gallium arsenide [F-43m], interstitial Cu at the As core of the 90° Shockley partial, Burgers vector 1/6⟨112⟩, line along ⟨110⟩, glide plane (111), core structure: glide set, with the double-period reconstruction, one defect per 16.0 Å of line by dielectric-dependent r2SCAN hybrid on r2SCAN geometries (remark: the same calculation in r2SCAN missed its lab check in Si; includes the potential of a charged line, which depends on the cell) => defect–dislocation binding energy at midgap EF, q = -1 at the core and q = +1 in the bulk, positive for attraction 1.12 eV
gallium nitride [P6₃mc], Ni on Ga's site at the threading edge (a-type) dislocation, Burgers vector 1/3⟨11-20⟩, line along [0001], glide plane (1-100), core structure: 5/7 ring, one defect per 10.4 Å of line by HSE06 on r2SCAN geometries (remark: the same calculation in r2SCAN missed its lab check in Si) => binding energy to the dislocation (positive = attractive) at a Fermi level 1.6 eV above the VBM 2.12 eV, binding energy to the dislocation (positive = attractive) at a Fermi level 2.8 eV above the VBM 0.90 eV
silicon carbide [P6₃mc], interstitial H at the Si core of the basal 90° Shockley partial, 4H polytype, Burgers vector 1/3⟨1-100⟩, line along ⟨11-20⟩, glide plane (0001), core structure: glide set, with the single-period reconstruction, one defect per 12.3 Å of line by HSE06 on r2SCAN geometries (remark: the same calculation in r2SCAN missed its lab check in Si; the clean core has a lower form, which was corrected for) => binding energy to the dislocation (positive = attractive) at a Fermi level 0.76 eV above the VBM 1.42 eV, binding energy to the dislocation (positive = attractive) at a Fermi level 2.61 eV above the VBM 1.14 eV
ruthenium [P6₃/mmc], interstitial Cl at the prismatic ⟨a⟩ edge dislocation, slip vector 1/3⟨11-20⟩, slip plane (1-100), dislocation line parallel to [0001], linear defect density 1 per 8.5 Å by RPBE on PBEsol geometries (remark: the same calculation in r2SCAN missed its lab check in other metals) => Eb to the dislocation, positive if attractive 5.04 eV
copper [Fm-3m], Co on Cu's site at the 1/2⟨110⟩ edge dislocation, b = 1/2⟨110⟩, ξ ∥ ⟨112⟩, (111) glide plane, defect repeated periodically every 8.7 Å along the line by GGA-PBEsol (remark: the same calculation in r2SCAN missed its lab check; only the best place tried, as it's hardly bound or is repelled) => Eb to the dislocation, positive if attractive 0.00 eV
molybdenum [Im-3m], interstitial F at the 1/2⟨111⟩ edge dislocation, b = 1/2⟨111⟩, ξ ∥ ⟨112⟩, (110) glide plane, defect repeated periodically every 7.7 Å along the line by r2SCAN on PBEsol geometries (remark: this method missed its lab check in other metals) => Eb to the dislocation, positive if attractive 2.95 eV
Si [Fd-3m], interstitial Co at the Lomer edge dislocation, Burgers vector 1/2⟨110⟩, line along ⟨110⟩, glide plane (001), core structure: 5/7 ring, one defect per 15.4 Å of line by r²SCAN (remark: this method missed its lab check; the crystal between the cell's cores is strongly sheared) => binding energy to the dislocation (positive = attractive) at a Fermi level 0.21 eV above the VBM 0.30 eV, binding energy to the dislocation (positive = attractive) at a Fermi level 0.54 eV above the VBM 0.57 eV
Ge [Fd-3m], Sn on Ge's site at the 90° Shockley partial, Burgers vector 1/6⟨112⟩, line along ⟨110⟩, glide plane (111), core structure: glide set, with the double-period reconstruction, one defect per 16.1 Å of line by dielectric-dependent r2SCAN hybrid on r2SCAN geometries (remark: the same calculation in r2SCAN missed its lab check in Si; an electronic state is unsure) => binding energy to the dislocation in charge state 0 (positive = attractive) 0.37 eV
tungsten [Im-3m], Ge on W's site at the 1/2⟨111⟩ edge dislocation, b = 1/2⟨111⟩, ξ ∥ ⟨112⟩, (110) glide plane, defect repeated periodically every 7.7 Å along the line by GGA-PBEsol (remark: the same calculation in r2SCAN missed its lab check) => Eb to the dislocation, positive if attractive 1.24 eV
rhodium [Fm-3m], Mo on Rh's site at the 1/2⟨110⟩ edge dislocation, b = 1/2⟨110⟩, ξ ∥ ⟨112⟩, (111) glide plane, defect repeated periodically every 9.3 Å along the line by r2SCAN on PBEsol geometries (remark: this method missed its lab check in other metals) => Eb to the dislocation, positive if attractive 0.27 eV
aluminum [Fm-3m], Cu on Al's site at the 1/2⟨110⟩ edge dislocation, b = 1/2⟨110⟩, ξ ∥ ⟨112⟩, (111) glide plane, defect repeated periodically every 9.8 Å along the line by RPBE on PBEsol geometries (remark: the same calculation in r2SCAN missed its lab check) => Eb to the dislocation, positive if attractive 0.17 eV